Simulation summary

| Formula | Space group | System | Theory | Result |
|---|---|---|---|---|
| α-alumina | - | Cu dopant on an Al site, charge-neutral, N↑ − N↓ = 2 | GGA-PBEsol | distance from Cu to O (the 3 nearest O) 1.94 Å; stretching force constant between Cu and O (the 3 nearest O) 6.9 eV/Å²; distance from Cu to O (the 4th to 6th nearest O) 2.03 Å; stretching force constant between Cu and O (the 4th to 6th nearest O) 3.6 eV/Å² |
| bixbyite indium oxide | Ia-3, no. 206 | Cu dopant on an In site, In site with S6 symmetry, charge state +2 | HSE06 hybrid DFT | distance from Cu to O (the 6 nearest O) 1.95 Å; stretching force constant between Cu and O (the 6 nearest O) 5.2 eV/Å² |
| β-gallium oxide | C2/m, no. 12 | Cu dopant on a Ga site, oct. Ga site, charge state 0, 2S = 2 | HSE06 hybrid DFT | distance from Cu to O (the 5th to 6th nearest O) 2.06 Å; stretching force constant between Cu and O (the 5th to 6th nearest O) 2.3 eV/Å² |